Within PBEsol, Sc2SiO5 (I41/amd) is found to have a frequency of the lowest Γ-point optical mode (negative values denote imaginary frequencies) of 105.8 1/cm, a relative permittivity ε_r (electronic contribution, averaged over directions) of 3.789, an average κ_L at room temperature of 8.522 W/(m·K), a κ_L (⊥ c, 300 K) of 10.43 W/(m·K), a c-axis component of the lattice thermal conductivity tensor at room temperature of 4.701 W/(m·K) and a mean κ_lat of the monoisotopic crystal at room temperature of 8.530 W/(m·K). Experimentally, Sc2SiO5 (monoclinic C2/c) has a thermal conductivity of 7.5 W/(m K) (single crystal, 303 K, undoped).
MgIr2Ga (P4/mmm) (+0.75% biaxial strain in the (100) plane) was studied in PET-OMAD-S (machine-learned potential), where its strain energy per atom equals 1.723 meV atom⁻¹ and its average in-plane stress (tensile positive) equals 2.594 GPa.